RPBE at r²SCAN's lattice gives a Fe–Al defect pair (Feᵢ–Al(Si)) in diamond cubic elemental silicon in Fd3̄m (defect charge +1, Cs point symmetry) a ⟨d(Al–Si)⟩ (defect Al, 2 neighbors, 64-site cell, 1 k-point) of 2.409 Å.